gaseous CH2OMe (name: methoxymethyl radical) was studied in ωB97X-D3(BJ), where its shortest C–H bond length equals 1.082 angstrom, its longest C–H bond length equals 1.096 angstrom, its shortest C–O bond length equals 1.352 angstrom and its longest C–O bond length equals 1.419 angstrom.

Within ωB97X-D3(BJ), gaseous PhNHMe⁺ (doublet, cation of: N-methylaniline) is found to have a shortest C–H bond length of 1.091 angstrom, a longest C–H bond length of 1.100 angstrom, a shortest N–C bond length of 1.331 angstrom, a longest N–C bond length of 1.460 angstrom, a bond distance d(N–H) of 1.013 angstrom and a minimum C-C bond length of 1.375 angstrom.

gaseous CH2=CMeCOOMe (name: methyl methacrylate) was studied in ωB97X-D3(BJ), where its shortest C–H bond length equals 1.092 angstrom, its longest C–H bond length equals 1.101 angstrom, its shortest C–O bond length equals 1.210 angstrom, its longest C–O bond length equals 1.431 angstrom, its minimum C-C bond length equals 1.338 angstrom and its longest C–C bond distance equals 1.505 angstrom.

Within ωB97X-D3(BJ), gaseous tBuI⁺ (doublet, cation of: tert-butyl iodide) is found to have a shortest C–H bond length of 1.099 angstrom, a longest C–H bond length of 1.105 angstrom, a bond length d_C–C of 1.511 angstrom and a bond distance d(C–I) of 2.320 angstrom.